{"compound": "Br₅Cl₅CsRbSn₄", "space_group": "P1", "method": "LDA", "mixing energy relative to Cs₂Sn₄Cl₅Br₅ and Rb₂Sn₄Cl₅Br₅ in the Cm structure [meV/atom]": 1.119}